Computed values

With PET-OMat-S (machine-learned potential), we obtain for Zr2NiZn3 [P63/mmc] a bulk modulus of 112 GPa.

Calculations on CdCoO2 [P4/mmm] with DFT (r2SCAN) yield a bulk modulus of 163 GPa.

With DFT-PBEsol, we obtain for ordered ZrSe₀.₂₅S₁.₇₅ [R3m] a bulk modulus of 42 GPa.

Calculations on Hf5VRu4 [P4/mmm] with DFT-PBEsol (remark: not the ground state; doubtful) yield a bulk modulus of 195 GPa.

Calculations on Ti2WSi2 [P4/mbm] with DFT (r2SCAN) yield a bulk modulus of 192 GPa.

Calculations on Gd₂Pd₄Si₃Ge [Amm2] with DFT-PBEsol yield a bulk modulus of 136 GPa.

Calculations on NbSnTe₃Se [Pm] with rVV10 yield a bulk modulus of 28 GPa.

With MACE-MPA-0 (machine-learned potential), we obtain for ordered Ba₀.₇₅Sr₀.₂₅O [Amm2] a bulk modulus of 50 GPa.

Calculations on Rb2NiH4 [I4/mmm] with DFT-PBEsol yield a bulk modulus of 15 GPa.

Calculations on Ca₃PBr₃ [Pm-3m] with PET-OMAD-S (machine-learned potential) yield a bulk modulus of 41 GPa.

Calculations on PdAu₂Ag₅ [Pbam] with PET-OMat-S (machine-learned potential) yield a bulk modulus of 104 GPa.

Calculations on Rh₂CuAl₈ [C2/m] with DFT-PBEsol yield a bulk modulus of 127 GPa.

With MACE-MPA-0 (machine-learned potential), we obtain for Cd4SeS3 [Amm2] a bulk modulus of 46 GPa.

With DFT-PBEsol, we obtain for Cd₃AlGa₂Bi₃Te₃ [Cm] a bulk modulus of 41 GPa.

With DFT-PBEsol, we obtain for Zr2Ir3In2 [R-3m] a bulk modulus of 165 GPa.

With MACE-MPA-0 (machine-learned potential), we obtain for GdZnSn₂ [P4/nmm] a bulk modulus of 66 GPa.

With SevenNet-0 (machine-learned potential), we obtain for Sc₂CoAs [Amm2] a bulk modulus of 109 GPa.

With r2SCAN+D3(BJ), we obtain for InAlTeS₂ [Cm] a bulk modulus of 34 GPa.

With PET-OMat-S (machine-learned potential), we obtain for Au₆CuAgSn₆ [R3] a bulk modulus of 56 GPa.

With SOGGA, we obtain for Li₄V₄Os₄Sn₃Pb [P-43m] a bulk modulus of 178 GPa.

With DFT (r2SCAN), we obtain for Al6P2As3Sb [Pmm2] a bulk modulus of 76 GPa.

Calculations on Mg₃Zr₄ [P6₃/m] with DFT-PBEsol yield a bulk modulus of 72 GPa.

Calculations on K₂Fe₂AlGaH₁₂ [C2] with SevenNet-l3i5+D3(BJ) (machine-learned potential) (remark: doubtful: it relaxed to a cell whose proportions differ from the given one's by over 8%) yield a bulk modulus of 39 GPa.

Calculations on Hf2NbSb [P4/mmm] with DFT-PBEsol yield a bulk modulus of 137 GPa.